Calculated properties

| Crystal | Symmetry | Theory | Result |
|---|---|---|---|
| SrLaNi2Sb2 | P-3m1, No. 164 | DFT-r2SCAN | states at the Fermi level 0.32 per eV per atom |
| TbVO2(SeO3)2 | P21/m | DFT-r2SCAN | mean electron mass 2.70 m_e |